First-principles data

Formula	Symmetry	System	Theory	Remark	Result
baddeleyite-type HfO2	-	nearest-neighbor Si(Hf)–Si(Hf) pair, in the q = -2 charge state	DFT-r2SCAN	such values missed their lab check, which had only other elements	initial-state Hf 4f binding-energy shift from the perfect crystal (one atom 2.7 Å from the defect's centre) -0.10 eV; initial-state Hf 4f binding-energy shift from the perfect crystal (one atom 4.3 Å from the defect's centre) -0.60 eV
Hf1 O4 Zr1	Pc, monoclinic	nearest-neighbor Y(Hf)–C(O) pair, ferroelectric orthorhombic phase with alternating (001) planes of Hf and Zr, q = -1, at the O site neighboring 2 Hf at 2.12–2.24 Å and 2 Zr at 2.15–2.26 Å	DFT-r2SCAN	such values missed their lab check, which had only other elements; the frozen core may make Hf's shifts 10 to 20% too large	initial-state Hf 4f binding-energy shift from the perfect crystal (one atom 2.6 Å from the defect's centre) -0.76 eV